First-principles data

gaseous BCl2(OH), name: dichloro(hydroxy)borane
functional: binary-encounter-Bethe (BEB) theory on Hartree-Fock orbitals with an ωB97M-V threshold
remark: not checked against measurements
electron-impact ionization rate coefficient (Maxwellian electrons, kT = 2 eV): 9.7e-17 m³/s
electron-impact ionization rate coefficient (Maxwellian electrons, kT = 3 eV): 1.1e-15 m³/s
electron-impact ionization rate coefficient (Maxwellian electrons, kT = 5 eV): 9.1e-15 m³/s
electron-impact ionization rate coefficient (Maxwellian electrons, kT = 10 eV): 5.5e-14 m³/s

gaseous SiH2(OH), name: dihydrido(hydroxo)silicon
functional: binary-encounter-Bethe (BEB) theory on Hartree-Fock orbitals with an ωB97M-V threshold
remark: not checked against measurements
electron-impact ionization rate coefficient (Maxwellian electrons, kT = 2 eV): 2.9e-16 m³/s
electron-impact ionization rate coefficient (Maxwellian electrons, kT = 3 eV): 1.7e-15 m³/s
electron-impact ionization rate coefficient (Maxwellian electrons, kT = 5 eV): 9.2e-15 m³/s
electron-impact ionization rate coefficient (Maxwellian electrons, kT = 10 eV): 4.2e-14 m³/s

gaseous MgH, name: magnesium monohydride
functional: binary-encounter-Bethe (BEB) theory on Hartree-Fock orbitals with an ωB97M-V threshold
remark: not checked against measurements
electron-impact ionization rate coefficient (Maxwellian electrons, kT = 2 eV): 1.2e-15 m³/s
electron-impact ionization rate coefficient (Maxwellian electrons, kT = 3 eV): 5.2e-15 m³/s
electron-impact ionization rate coefficient (Maxwellian electrons, kT = 5 eV): 1.9e-14 m³/s
electron-impact ionization rate coefficient (Maxwellian electrons, kT = 10 eV): 5.9e-14 m³/s

gaseous TiBr3, name: titanium tribromide
functional: binary-encounter-Bethe (BEB) theory on Hartree-Fock orbitals with an ωB97M-V threshold
remark: not checked against measurements; its ionization threshold is unsure; Hartree-Fock's electronic state may differ from DFT's
electron-impact ionization rate coefficient (Maxwellian electrons, kT = 2 eV): 3.9e-16 m³/s
electron-impact ionization rate coefficient (Maxwellian electrons, kT = 3 eV): 3.4e-15 m³/s
electron-impact ionization rate coefficient (Maxwellian electrons, kT = 5 eV): 2.3e-14 m³/s
electron-impact ionization rate coefficient (Maxwellian electrons, kT = 10 eV): 1.1e-13 m³/s

gaseous WO2I, name: iododioxotungsten
functional: binary-encounter-Bethe (BEB) theory on Hartree-Fock orbitals with an ωB97M-V threshold
remark: not checked against measurements; Hartree-Fock's electronic state may differ from DFT's
electron-impact ionization rate coefficient (Maxwellian electrons, kT = 2 eV): 2.4e-16 m³/s
electron-impact ionization rate coefficient (Maxwellian electrons, kT = 3 eV): 2.1e-15 m³/s
electron-impact ionization rate coefficient (Maxwellian electrons, kT = 5 eV): 1.4e-14 m³/s
electron-impact ionization rate coefficient (Maxwellian electrons, kT = 10 eV): 7.6e-14 m³/s

gaseous Co(EtCp)2, name: bis(ethylcyclopentadienyl)cobalt
functional: binary-encounter-Bethe (BEB) theory on Hartree-Fock orbitals with an ωB97M-V threshold
remark: not checked against measurements; its ionization threshold is unsure; Hartree-Fock's electronic state may differ from DFT's
electron-impact ionization rate coefficient (Maxwellian electrons, kT = 2 eV): 1.9e-15 m³/s
electron-impact ionization rate coefficient (Maxwellian electrons, kT = 3 eV): 9.6e-15 m³/s
electron-impact ionization rate coefficient (Maxwellian electrons, kT = 5 eV): 4.8e-14 m³/s
electron-impact ionization rate coefficient (Maxwellian electrons, kT = 10 eV): 2.3e-13 m³/s

gaseous SnF4, name: tin tetrafluoride
functional: binary-encounter-Bethe (BEB) theory on Hartree-Fock orbitals with an ωB97M-V threshold
remark: not checked against measurements
electron-impact ionization rate coefficient (Maxwellian electrons, kT = 2 eV): 9.5e-18 m³/s
electron-impact ionization rate coefficient (Maxwellian electrons, kT = 3 eV): 2e-16 m³/s
electron-impact ionization rate coefficient (Maxwellian electrons, kT = 5 eV): 2.7e-15 m³/s
electron-impact ionization rate coefficient (Maxwellian electrons, kT = 10 eV): 2.4e-14 m³/s

gaseous Nb(SH)4, name: tetrakis(sulfanyl)niobium
functional: binary-encounter-Bethe (BEB) theory on Hartree-Fock orbitals with an ωB97M-V threshold
remark: not checked against measurements; Hartree-Fock's electronic state may differ from DFT's
electron-impact ionization rate coefficient (Maxwellian electrons, kT = 2 eV): 7.7e-16 m³/s
electron-impact ionization rate coefficient (Maxwellian electrons, kT = 3 eV): 5.6e-15 m³/s
electron-impact ionization rate coefficient (Maxwellian electrons, kT = 5 eV): 3.3e-14 m³/s
electron-impact ionization rate coefficient (Maxwellian electrons, kT = 10 eV): 1.6e-13 m³/s

gaseous RuBr2(CO), name: dibromo(carbonyl)ruthenium
functional: binary-encounter-Bethe (BEB) theory on Hartree-Fock orbitals with an ωB97M-V threshold
remark: not checked against measurements; Hartree-Fock's electronic state may differ from DFT's
electron-impact ionization rate coefficient (Maxwellian electrons, kT = 2 eV): 3.9e-16 m³/s
electron-impact ionization rate coefficient (Maxwellian electrons, kT = 3 eV): 3.3e-15 m³/s
electron-impact ionization rate coefficient (Maxwellian electrons, kT = 5 eV): 2.1e-14 m³/s
electron-impact ionization rate coefficient (Maxwellian electrons, kT = 10 eV): 1.1e-13 m³/s

gaseous SiOF2, name: difluorooxosilicon
functional: binary-encounter-Bethe (BEB) theory on Hartree-Fock orbitals with an ωB97M-V threshold
remark: not checked against measurements
electron-impact ionization rate coefficient (Maxwellian electrons, kT = 2 eV): 4.6e-17 m³/s
electron-impact ionization rate coefficient (Maxwellian electrons, kT = 3 eV): 4.9e-16 m³/s
electron-impact ionization rate coefficient (Maxwellian electrons, kT = 5 eV): 4.1e-15 m³/s
electron-impact ionization rate coefficient (Maxwellian electrons, kT = 10 eV): 2.7e-14 m³/s

gaseous SeOF4, name: tetrafluorooxoselenium
functional: binary-encounter-Bethe (BEB) theory on Hartree-Fock orbitals with an ωB97M-V threshold
remark: not checked against measurements
electron-impact ionization rate coefficient (Maxwellian electrons, kT = 2 eV): 1.4e-17 m³/s
electron-impact ionization rate coefficient (Maxwellian electrons, kT = 3 eV): 2.3e-16 m³/s
electron-impact ionization rate coefficient (Maxwellian electrons, kT = 5 eV): 2.8e-15 m³/s
electron-impact ionization rate coefficient (Maxwellian electrons, kT = 10 eV): 2.5e-14 m³/s

gaseous SiF3(NHtBu), name: (tert-butylamino)trifluorosilane
functional: binary-encounter-Bethe (BEB) theory on Hartree-Fock orbitals with an ωB97M-V threshold
remark: not checked against measurements
electron-impact ionization rate coefficient (Maxwellian electrons, kT = 2 eV): 1.6e-16 m³/s
electron-impact ionization rate coefficient (Maxwellian electrons, kT = 3 eV): 1.6e-15 m³/s
electron-impact ionization rate coefficient (Maxwellian electrons, kT = 5 eV): 1.3e-14 m³/s
electron-impact ionization rate coefficient (Maxwellian electrons, kT = 10 eV): 8.6e-14 m³/s

gaseous SnH3Ph, name: trihydrido(phenyl)tin
functional: binary-encounter-Bethe (BEB) theory on Hartree-Fock orbitals with an ωB97M-V threshold
remark: not checked against measurements
electron-impact ionization rate coefficient (Maxwellian electrons, kT = 2 eV): 6.1e-16 m³/s
electron-impact ionization rate coefficient (Maxwellian electrons, kT = 3 eV): 4.5e-15 m³/s
electron-impact ionization rate coefficient (Maxwellian electrons, kT = 5 eV): 2.7e-14 m³/s
electron-impact ionization rate coefficient (Maxwellian electrons, kT = 10 eV): 1.3e-13 m³/s

gaseous RhCp(C2H4), name: (cyclopentadienyl)(ethylene)rhodium
functional: binary-encounter-Bethe (BEB) theory on Hartree-Fock orbitals with an ωB97M-V threshold
remark: not checked against measurements; Hartree-Fock's electronic state may differ from DFT's
electron-impact ionization rate coefficient (Maxwellian electrons, kT = 2 eV): 1.2e-15 m³/s
electron-impact ionization rate coefficient (Maxwellian electrons, kT = 3 eV): 6.9e-15 m³/s
electron-impact ionization rate coefficient (Maxwellian electrons, kT = 5 eV): 3.5e-14 m³/s
electron-impact ionization rate coefficient (Maxwellian electrons, kT = 10 eV): 1.6e-13 m³/s

gaseous GeCl2(NHMe2), name: dichloro(dimethylamine)germanium
functional: binary-encounter-Bethe (BEB) theory on Hartree-Fock orbitals with an ωB97M-V threshold
remark: not checked against measurements
electron-impact ionization rate coefficient (Maxwellian electrons, kT = 2 eV): 5.1e-16 m³/s
electron-impact ionization rate coefficient (Maxwellian electrons, kT = 3 eV): 3.9e-15 m³/s
electron-impact ionization rate coefficient (Maxwellian electrons, kT = 5 eV): 2.5e-14 m³/s
electron-impact ionization rate coefficient (Maxwellian electrons, kT = 10 eV): 1.2e-13 m³/s

gaseous BMe(OtBu), name: (tert-butoxo)(methyl)boron
functional: binary-encounter-Bethe (BEB) theory on Hartree-Fock orbitals with an ωB97M-V threshold
remark: not checked against measurements
electron-impact ionization rate coefficient (Maxwellian electrons, kT = 2 eV): 6.2e-16 m³/s
electron-impact ionization rate coefficient (Maxwellian electrons, kT = 3 eV): 3.5e-15 m³/s
electron-impact ionization rate coefficient (Maxwellian electrons, kT = 5 eV): 2e-14 m³/s
electron-impact ionization rate coefficient (Maxwellian electrons, kT = 10 eV): 1.1e-13 m³/s

gaseous AsMe2(iPr), name: isopropyldimethylarsine
functional: binary-encounter-Bethe (BEB) theory on Hartree-Fock orbitals with an ωB97M-V threshold
remark: not checked against measurements
electron-impact ionization rate coefficient (Maxwellian electrons, kT = 2 eV): 6.3e-16 m³/s
electron-impact ionization rate coefficient (Maxwellian electrons, kT = 3 eV): 4.3e-15 m³/s
electron-impact ionization rate coefficient (Maxwellian electrons, kT = 5 eV): 2.6e-14 m³/s
electron-impact ionization rate coefficient (Maxwellian electrons, kT = 10 eV): 1.3e-13 m³/s

gaseous SiCl3(NMe2), name: trichloro(dimethylamino)silane
functional: binary-encounter-Bethe (BEB) theory on Hartree-Fock orbitals with an ωB97M-V threshold
remark: not checked against measurements
electron-impact ionization rate coefficient (Maxwellian electrons, kT = 2 eV): 3.1e-16 m³/s
electron-impact ionization rate coefficient (Maxwellian electrons, kT = 3 eV): 2.8e-15 m³/s
electron-impact ionization rate coefficient (Maxwellian electrons, kT = 5 eV): 2.1e-14 m³/s
electron-impact ionization rate coefficient (Maxwellian electrons, kT = 10 eV): 1.2e-13 m³/s

gaseous SiFBrI, name: bromofluoroiodosilyl radical
functional: binary-encounter-Bethe (BEB) theory on Hartree-Fock orbitals with an ωB97M-V threshold
remark: not checked against measurements
electron-impact ionization rate coefficient (Maxwellian electrons, kT = 2 eV): 4.6e-16 m³/s
electron-impact ionization rate coefficient (Maxwellian electrons, kT = 3 eV): 3.5e-15 m³/s
electron-impact ionization rate coefficient (Maxwellian electrons, kT = 5 eV): 2.1e-14 m³/s
electron-impact ionization rate coefficient (Maxwellian electrons, kT = 10 eV): 9.7e-14 m³/s

gaseous TiCl(OH)3, name: chlorotrihydroxotitanium
functional: binary-encounter-Bethe (BEB) theory on Hartree-Fock orbitals with an ωB97M-V threshold
remark: not checked against measurements; Hartree-Fock's electronic state may differ from DFT's
electron-impact ionization rate coefficient (Maxwellian electrons, kT = 2 eV): 1.6e-16 m³/s
electron-impact ionization rate coefficient (Maxwellian electrons, kT = 3 eV): 1.6e-15 m³/s
electron-impact ionization rate coefficient (Maxwellian electrons, kT = 5 eV): 1.2e-14 m³/s
electron-impact ionization rate coefficient (Maxwellian electrons, kT = 10 eV): 6.9e-14 m³/s

gaseous Zr(MeCp)Me(OMe), name: methoxo(methyl)(methylcyclopentadienyl)zirconium
functional: binary-encounter-Bethe (BEB) theory on Hartree-Fock orbitals with an ωB97M-V threshold
remark: not checked against measurements; Hartree-Fock's electronic state may differ from DFT's
electron-impact ionization rate coefficient (Maxwellian electrons, kT = 2 eV): 1.8e-15 m³/s
electron-impact ionization rate coefficient (Maxwellian electrons, kT = 3 eV): 8.9e-15 m³/s
electron-impact ionization rate coefficient (Maxwellian electrons, kT = 5 eV): 4.3e-14 m³/s
electron-impact ionization rate coefficient (Maxwellian electrons, kT = 10 eV): 1.9e-13 m³/s

gaseous SbH2Ph, name: dihydrido(phenyl)antimony
functional: binary-encounter-Bethe (BEB) theory on Hartree-Fock orbitals with an ωB97M-V threshold
remark: not checked against measurements
electron-impact ionization rate coefficient (Maxwellian electrons, kT = 2 eV): 8e-16 m³/s
electron-impact ionization rate coefficient (Maxwellian electrons, kT = 3 eV): 5.4e-15 m³/s
electron-impact ionization rate coefficient (Maxwellian electrons, kT = 5 eV): 3e-14 m³/s
electron-impact ionization rate coefficient (Maxwellian electrons, kT = 10 eV): 1.4e-13 m³/s

gaseous BMe2F, name: fluorodimethylborane
functional: binary-encounter-Bethe (BEB) theory on Hartree-Fock orbitals with an ωB97M-V threshold
remark: not checked against measurements
electron-impact ionization rate coefficient (Maxwellian electrons, kT = 2 eV): 7.3e-17 m³/s
electron-impact ionization rate coefficient (Maxwellian electrons, kT = 3 eV): 8.3e-16 m³/s
electron-impact ionization rate coefficient (Maxwellian electrons, kT = 5 eV): 7.1e-15 m³/s
electron-impact ionization rate coefficient (Maxwellian electrons, kT = 10 eV): 4.6e-14 m³/s

gaseous Sr(OH), name: hydroxostrontium
functional: binary-encounter-Bethe (BEB) theory on Hartree-Fock orbitals with an ωB97M-V threshold
remark: not checked against measurements
electron-impact ionization rate coefficient (Maxwellian electrons, kT = 2 eV): 5.5e-15 m³/s
electron-impact ionization rate coefficient (Maxwellian electrons, kT = 3 eV): 1.6e-14 m³/s
electron-impact ionization rate coefficient (Maxwellian electrons, kT = 5 eV): 4.4e-14 m³/s
electron-impact ionization rate coefficient (Maxwellian electrons, kT = 10 eV): 1.1e-13 m³/s

gaseous ClNO2, name: nitryl chloride
functional: binary-encounter-Bethe (BEB) theory on Hartree-Fock orbitals with an ωB97M-V threshold
remark: not checked against measurements
electron-impact ionization rate coefficient (Maxwellian electrons, kT = 2 eV): 4.7e-17 m³/s
electron-impact ionization rate coefficient (Maxwellian electrons, kT = 3 eV): 5.8e-16 m³/s
electron-impact ionization rate coefficient (Maxwellian electrons, kT = 5 eV): 5.2e-15 m³/s
electron-impact ionization rate coefficient (Maxwellian electrons, kT = 10 eV): 3.4e-14 m³/s

gaseous In(C5Me5), name: (pentamethylcyclopentadienyl)indium
functional: binary-encounter-Bethe (BEB) theory on Hartree-Fock orbitals with an ωB97M-V threshold
remark: not checked against measurements
electron-impact ionization rate coefficient (Maxwellian electrons, kT = 2 eV): 2.1e-15 m³/s
electron-impact ionization rate coefficient (Maxwellian electrons, kT = 3 eV): 1.1e-14 m³/s
electron-impact ionization rate coefficient (Maxwellian electrons, kT = 5 eV): 5.2e-14 m³/s
electron-impact ionization rate coefficient (Maxwellian electrons, kT = 10 eV): 2.2e-13 m³/s

gaseous C3F3, name: trifluoropropargyl radical
functional: binary-encounter-Bethe (BEB) theory on Hartree-Fock orbitals with an ωB97M-V threshold
remark: not checked against measurements
electron-impact ionization rate coefficient (Maxwellian electrons, kT = 2 eV): 1.1e-16 m³/s
electron-impact ionization rate coefficient (Maxwellian electrons, kT = 3 eV): 8.6e-16 m³/s
electron-impact ionization rate coefficient (Maxwellian electrons, kT = 5 eV): 5.9e-15 m³/s
electron-impact ionization rate coefficient (Maxwellian electrons, kT = 10 eV): 3.6e-14 m³/s

gaseous HfCp(NMe2), name: (cyclopentadienyl)(dimethylamido)hafnium
functional: binary-encounter-Bethe (BEB) theory on Hartree-Fock orbitals with an ωB97M-V threshold
remark: not checked against measurements; Hartree-Fock's electronic state may differ from DFT's; spin-contaminated
electron-impact ionization rate coefficient (Maxwellian electrons, kT = 2 eV): 2.8e-15 m³/s
electron-impact ionization rate coefficient (Maxwellian electrons, kT = 3 eV): 1.3e-14 m³/s
electron-impact ionization rate coefficient (Maxwellian electrons, kT = 5 eV): 5.3e-14 m³/s
electron-impact ionization rate coefficient (Maxwellian electrons, kT = 10 eV): 2.1e-13 m³/s

gaseous LaF2, name: lanthanum difluoride
functional: binary-encounter-Bethe (BEB) theory on Hartree-Fock orbitals with an ωB97M-V threshold
remark: not checked against measurements; Hartree-Fock's electronic state may differ from DFT's
electron-impact ionization rate coefficient (Maxwellian electrons, kT = 2 eV): 2.4e-15 m³/s
electron-impact ionization rate coefficient (Maxwellian electrons, kT = 3 eV): 8.2e-15 m³/s
electron-impact ionization rate coefficient (Maxwellian electrons, kT = 5 eV): 2.5e-14 m³/s
electron-impact ionization rate coefficient (Maxwellian electrons, kT = 10 eV): 7.2e-14 m³/s

gaseous Si(OMe)3(OiPr), name: isopropoxytrimethoxysilane
functional: binary-encounter-Bethe (BEB) theory on Hartree-Fock orbitals with an ωB97M-V threshold
remark: not checked against measurements
electron-impact ionization rate coefficient (Maxwellian electrons, kT = 2 eV): 2.3e-16 m³/s
electron-impact ionization rate coefficient (Maxwellian electrons, kT = 3 eV): 2.5e-15 m³/s
electron-impact ionization rate coefficient (Maxwellian electrons, kT = 5 eV): 2.1e-14 m³/s
electron-impact ionization rate coefficient (Maxwellian electrons, kT = 10 eV): 1.3e-13 m³/s

gaseous MoO(Me-amd), name: (N,N'-dimethylacetamidinato)oxomolybdenum
functional: binary-encounter-Bethe (BEB) theory on Hartree-Fock orbitals with an ωB97M-V threshold
remark: not checked against measurements; Hartree-Fock's electronic state may differ from DFT's
electron-impact ionization rate coefficient (Maxwellian electrons, kT = 2 eV): 8.6e-16 m³/s
electron-impact ionization rate coefficient (Maxwellian electrons, kT = 3 eV): 4.9e-15 m³/s
electron-impact ionization rate coefficient (Maxwellian electrons, kT = 5 eV): 2.6e-14 m³/s
electron-impact ionization rate coefficient (Maxwellian electrons, kT = 10 eV): 1.3e-13 m³/s

gaseous Ru(Me-amd)(CO), name: carbonyl(N,N'-dimethylacetamidinato)ruthenium
functional: binary-encounter-Bethe (BEB) theory on Hartree-Fock orbitals with an ωB97M-V threshold
remark: not checked against measurements; Hartree-Fock's electronic state may differ from DFT's
electron-impact ionization rate coefficient (Maxwellian electrons, kT = 2 eV): 1.2e-15 m³/s
electron-impact ionization rate coefficient (Maxwellian electrons, kT = 3 eV): 6.6e-15 m³/s
electron-impact ionization rate coefficient (Maxwellian electrons, kT = 5 eV): 3.4e-14 m³/s
electron-impact ionization rate coefficient (Maxwellian electrons, kT = 10 eV): 1.6e-13 m³/s